Calculated properties

| crystal | functional | result |
|---|---|---|
| Br_Te defect in a free-standing 2H-MoTe₂ monolayer | r2SCAN+rVV10 | stable defect charge q (EF = midgap) 1 e |
| Ni_W defect in a free-standing 2H-WSe₂ monolayer | rev-vdW-DF2 | stable defect charge q (EF = midgap) 0.00 e |
| Ir_Mo defect in a free-standing 2H-MoSe₂ monolayer | HSE | stable defect charge q (EF = midgap) 0.00 e; largest stable q (signed) 1 e; smallest stable q (signed) -1 e |
| Ru_W defect in a free-standing 2H-WS₂ monolayer | dielectric-dependent range-separated hybrid r2SCAN | stable defect charge q (EF = midgap) 0.00 e; largest stable q (signed) 2 e; smallest stable q (signed) -1 e |
| adatom of Au on free-standing monolayer MoS2 (2H) under 2% biaxial compression | dielectric-dependent range-separated hybrid r2SCAN | stable defect charge q (EF = midgap) 0.00 e; largest stable q (signed) 1 e; smallest stable q (signed) -1 e |